Calculated properties

layer-ordered wurtzite AlN with Sc on 50% of cation sites, filling one basal plane after the next adjacent one, fully relaxed Al₂₄Sc₂₄N₄₈ supercell by r2SCAN+rVV10 -> volume per cation 24.56 Å3, lattice parameter ratio c/a 1.577, average internal parameter u 0.3861
amorphous Al2O3 with 7.2 OH per nm², reaction OH* + Hacac → acac* + H2O (Hacac = acetylacetone (enol)), 1.11 nm² cell, gas at 10 Pa by transition-state theory on r2SCAN+rVV10 (remark: not checked against measurements; one patch of a glass that a learned potential made; other bonds change too; the slab has a lower form) -> Arrhenius activation energy of the gaseous product's desorption step, 250 °C 0.79 eV, log10 of the product desorption prefactor in s⁻¹ (250 °C) 16.5, log10 k_des (k_des in s⁻¹) for the gaseous product at 250 °C 8.9
polar dissociation of an isolated OsO₄ molecule to OsO₃⁺ and O⁻ by electron impact by B2GP-PLYP-D3(BJ)//ωB97X-D3(BJ) (remark: not checked against measurements; spin-contaminated) -> thermochemical threshold at 0 K 14.81 eV
alpha-cristobalite SiO₂ (101) surface, single silanol coverage 4.9 /nm², reaction O-H* + SiMe3(NEt2) → O-SiMe2(NEt2)* + CH4 (first ligand exchange), slab model with a 1.63 nm² lateral cell by rev-vdW-DF2//r2SCAN+rVV10 (remark: not checked against measurements) -> adsorption energy before reaction, E(adsorbed) − E(separated) -0.88 eV, E(separated products) − E(separated reactants) -1.70 eV, reaction energy ΔE, separated reactants → separated products, at the most favorable site found -1.96 eV, energy change from separated reactants to products still adsorbed on the surface -1.89 eV, desorption energy of the volatile product 0.18 eV
SiH3(NMe2) adsorbed on chlorinated monoclinic HfO2(-111), with 2.3 terminal Cl and 6.9 bridging Cl per nm², adsorbed as the whole molecule, 0.76 per square nanometre by r2SCAN+rVV10 -> net Bader charge of the adsorbate 0.02 e, shift in the local vacuum level above the surface upon adsorption -0.14 eV
gas-phase reaction B(NMe2)2(OiPr) → B(NMe2)2 + OiPr by PBE0-D3(BJ) (remark: not checked against measurements) -> bond strength as the dissociation enthalpy at T = 298 K 510.5 kJ/mol, entropy change of the reaction at 298 K and 1 bar 201 J/(mol K)
transformation of Sn(OH)₃(OIn(OH)₂(H₂O)) into InF(OH)₂(H₂O) and Sn(OH)₄ by reaction with HF under aqueous conditions, solutes in molecular (undissociated) form, 1 M in pure water, implicit solvation only by DLPNO-CCSD(T)/CBS//B3LYP-D4 plus ωB97M-V/SMD solvation (remark: checked against only a few measurements; the continuum hydrates HF too weakly) -> ΔG at 25 °C -36.9 kJ/mol
reaction N2* → 2 N* on Sc/Si-terminated ScSi(010) (axes c < a < b) by RPBE//rev-vdW-DF2 (remark: not checked against measurements) -> ΔrE for separately adsorbed species -0.65 eV